First-principles data

Task: estimate the r²SCAN result for the (101) surface of GeLaPt (I4₁md) (terminated by La over Ge).
Answer: work function Φ 2.91 eV

Q: What does r²SCAN give for the (0001) surface of Ge₃Nd₂Zn₆ (P6̄2m) (terminated by Nd₂Zn₃ over Zn₃Ge₃)?
A: The work function Φ is 3.58 eV.

Q: What does r²SCAN give for the (011̄2) surface of Al₃Hf₂Rh (R3̄m) (terminated by Hf over RhAl)?
A: The work function Φ is 3.47 eV.

Q: What does r²SCAN give for the (101̄1) surface of B₂Ir₃Sm (P6/mmm) (terminated by Ir over B)?
A: The work function Φ is 4.41 eV.

Task: estimate the r²SCAN result for the (100) surface of AuFe₂Pd₃ (P4/mmm) (terminated by a half layer of Fe₂Au over 3 Pd).
Answer: work function Φ 4.52 eV

Task: estimate the r²SCAN result for the (101) surface of La16Ni8O33 (I-4) (ending in Ni4O4 over O and O).
Answer: work function Φ 4.04 eV

Q: What does r²SCAN give for the (101) surface of ZrVSi (P4/nmm) (ending in half a plane of Si over V)?
A: The work function Φ is 4.60 eV.

Task: estimate the r²SCAN result for the (011̄2) surface of N₈Sc₃Ti₅ (R3̄m) (terminated by ScTi₃N₄ over Sc₂Ti₂N₄).
Answer: work function Φ 2.56 eV

Q: What does r²SCAN give for the (210) surface of AlB₂Ir₅Mg₂ (P4/mbm) (terminated by Mg over IrAl (out of Ir₃Al) and Mg)?
A: The work function Φ is 4.38 eV.

Task: estimate the r²SCAN result for the (121) surface of WNi4 (I4/m) (ending in WNi4 over WNi4).
Answer: work function Φ 5.11 eV

Task: estimate the r²SCAN result for the (111) surface of C15 CaAl2 (Fd-3m) (ending in half a plane of Al over Ca).
Answer: work function Φ 2.79 eV

Task: estimate the r²SCAN result for the (100) surface of Sc4Mg3Hf (P4/mmm) (ending in Mg3Hf over 4 Sc).
Answer: work function Φ 3.50 eV